Computed values

We ran GGA-PBEsol on chalcopyrite zinc silicon nitride (at 5 GPa) and found that its calculated band gap is 3.25 eV.
When Ir2CuAl4 (space group No. 166) (+2.25% shear strain between [1-100] and [11-20]) is calculated with HSE06, the calculated band gap is 0.00 eV.
We ran r2SCAN+SOC on NbTa2Mo5 (space group No. 139) and found that its calculated band gap is 0.00 eV.
When KAs4O6Cl (space group P6/mmm) is calculated with DD-RSH-CAM, the calculated band gap is 5.99 eV.
When InGeSb (space group No. 198) is calculated with HSE06, the calculated band gap is 0.00 eV.
When indium tantalate (space group No. 88) is calculated with evGW@r2SCAN, the calculated band gap is 4.53 eV.
When Ca2Mg4TeS5 (space group No. 12) is calculated with HSE06, the calculated band gap is 2.51 eV.
We ran HSE06 on Y2SSe2 (space group No. 71) and found that its calculated band gap is 1.94 eV.
We ran GLLB-SC on MgZnSeS (space group P1) and found that its calculated band gap is 3.47 eV.
We ran r²SCAN on SrGa3Al4 (space group No. 123) and found that its calculated band gap is 0.00 eV.
We ran HSE06 on Ni3Zn3Ga (space group No. 166) and found that its calculated band gap is 0.00 eV.
When CaZnSn (space group No. 186) (at 1.5 GPa) is calculated with GGA-PBEsol, the calculated band gap is 0.00 eV.
We ran HSE06 on Na2YBiO4 (space group P2/m) (at 2.5 GPa) and found that its calculated band gap is 3.16 eV.
We ran HISS on hexagonal Fe3Sn (+1.8% shear strain between [11-20] and [0001]) and found that its calculated band gap is 0.00 eV.
When ordered ScTe0.5S0.5 (space group No. 194) (-3.6% biaxial strain in the (0001) plane) is calculated with OFR2, the calculated band gap is 0.00 eV.
We ran B3PW91 on SnPb3S2Se2 (space group No. 8) (remark: doubtful: the cells may differ in a second way, such as a distortion that only some of them made, so their differences needn't come from the stated change) and found that its calculated band gap is 1.06 eV.
We ran PBE0-1/3 on KBr2 (space group C2/m) and found that its calculated band gap is 4.80 eV.
We ran HSE03 on Mg2ScPd2 (space group No. 12) and found that its calculated band gap is 0.00 eV.
We ran LDA on LiAuH2 (space group R-3m) (-3% uniaxial strain along [11-20], other dimensions held) and found that its calculated band gap is 0.00 eV.
We ran HSE03 on LaAuGa6 (space group No. 123) and found that its calculated band gap is 0.00 eV.
When monoclinic tungsten(VI) oxide (space group No. 14) is calculated with vdW-DF2, the calculated band gap is 1.58 eV. In experiments on WO3 (P21/c), the band gap is 2.7 eV (indirect).
We ran r²SCAN on ordered PbGe0.5Sn0.5 (space group No. 25) and found that its calculated band gap is 0.00 eV.
When AgZnAsS4 (space group I-4) is calculated with revPBE0, the calculated band gap is 3.36 eV.
When Li2H4O2BrI (space group No. 25) (+1% uniaxial strain along [001]) is calculated with HSE06, the calculated band gap is 4.88 eV.
We ran HSE06 on K4IBrCl2F4 (space group No. 38) and found that its calculated band gap is 3.21 eV.
When Ca3AgMg2 (space group No. 123) is calculated with HSE06, the calculated band gap is 0.00 eV.
We ran GW (G₀W₀@HSE06) on lead(IV) chloride (space group No. 15) (at 1.5 GPa) and found that its calculated band gap is 3.90 eV.
When ordered Sn0.125Ge0.25Si0.625 (space group No. 111) (+1% uniaxial strain along [001]) is calculated with HSE06, the calculated band gap is 0.77 eV.
When Na2SnGeI6 (space group No. 146) is calculated with EV93, the calculated band gap is 1.35 eV.
When KBr2Cl (space group No. 166) is calculated with rSCAN, the calculated band gap is 2.23 eV.
When HfCdZn (space group No. 129) is calculated with GGA-PBEsol, the calculated band gap is 0.00 eV.
We ran HSE06 on Sc2GeSe4 (space group No. 12) and found that its calculated band gap is 0.93 eV.